Formula  Case  Functional  Remark  Result
aqueous oxidation of the Ge-H bond of GeH(SiH₃)₂-H (a SiGe cluster model) by peracetic acid with HF  3 additional explicit water molecules, 1 M preassociated etchant, single-step oxidation  ωB97M-V/C-PCM//B3LYP-D4  this method missed its lab check; the change with temperature is unreliable; B3LYP-D4 and ωB97M-V disagree, so the saddle may be misplaced; probably too high, as this functional overestimates saddles with a long O-O bond; ωB97M-V's barriers for Ge and SiGe are far above those from measured etch rates  log10 of the Eyring rate constant per bond (s⁻¹) at 80 °C and 1 M preassociated etchant -8.3
cleavage of the Si–O bond in the Hf silicate model cluster SiF₃-OHf(OH)₃ by aqueous OH⁻  microsolvated by 3 extra waters, 1 mol/L etchant, associative route  LC-ωPBE-D3(BJ)/SMD//B3LYP-D4  this method missed its lab check; the change with temperature is unreliable; the metal has fewer neighbors than in many solids, so may react far more easily than its film; the metal may hold too few waters; forms with a further bridge, which can be much lower, were left out  log10 of the reaction rate per bond in 1/s from the Eyring equation at 80 °C with 1 M etchant 6.0
wet-etch step in which aqueous HF₂⁻ with NH₄⁺ cleaves the Ge-Ge bond of GeH(GeH₃)₂-GeH₃ (cluster model of Ge)  direct reaction with 1 M pre-associated etchant without forming an adduct, 3 extra explicit solvent waters  LC-ωPBE-D3(BJ)/SMD//B3LYP-D4  this method missed its lab check; the change with temperature is unreliable; rough, as its top isn't a saddle; ωB97M-V's barriers for Ge and SiGe are far above those from measured etch rates  log10 of the Eyring rate constant per bond (s⁻¹) at 80 °C and 1 M preassociated etchant -14.3
the aqueous cleavage of the Si-O bond of Si(OSiH3)2F-OSiH3 (a cluster model of SiO2) by acetic acid  3 further explicit waters, etchant at 1 mol/L, associative path  r2SCAN-D4/SMD//B3LYP-D4  this method missed its lab check; the change with temperature is unreliable  log10 of the reaction rate per bond in 1/s from the Eyring equation at 80 °C with 1 M etchant -0.4
aqueous-phase Si–Br bond breaking induced by the OH⁻ ion in Si(SiH₃)₃–Br (model cluster for halogen-etched silicon)  with 2 extra water molecules treated explicitly, 1 mol L⁻¹ etchant, direct pathway involving no adduct  PBE0-D3(BJ)/SMD//B3LYP-D4  this method missed its lab check; the change with temperature is unreliable; rough, as its top isn't a saddle  log10 of the reaction rate per bond in 1/s from the Eyring equation at 80 °C with 1 M etchant 5.5
the aqueous cleavage of the Si-N bond of SiF3-NHBH2 (a cluster model of SiBN) by acid hydrolysis with H3O⁺  3 further explicit waters, etchant at 1 mol/L, associative path  LC-ωPBE-D3(BJ)/SMD//B3LYP-D4  this method missed its lab check; the change with temperature is unreliable; probably too high, as the hydronium must stay beside the bond; ωB97M-V's Si-N barriers are far below those from measured etch rates  log10 of the reaction rate per bond in 1/s from the Eyring equation at 80 °C with 1 M etchant -2.4; log10 of the reaction rate per bond in 1/s from the Eyring equation at 160 °C with 1 M etchant -1.3
the aqueous cleavage of the Si-O bond of Si(OSiH3)(OH)2-OSiH3 (a cluster model of SiO2) by OH⁻  4 further explicit waters, etchant at 1 mol/L, associative path  r2SCAN-D4/SMD//B3LYP-D4  this method missed its lab check; the change with temperature is unreliable  log10 of the reaction rate per bond in 1/s from the Eyring equation at 80 °C with 1 M etchant 2.9
aqueous oxidation of the Si-P bond of Si(OH)3-PH2 (a cluster model of phosphorus-doped silicon) by peracetic acid  multistep oxidation in 1 M etchant with 3 extra explicit solvent waters  r2SCAN-D4/SMD//B3LYP-D4  this method missed its lab check; the change with temperature is unreliable; B3LYP-D4 and ωB97M-V disagree, so the saddle may be misplaced  log10 of the reaction rate per bond in 1/s from the Eyring equation at 80 °C with 1 M etchant 5.5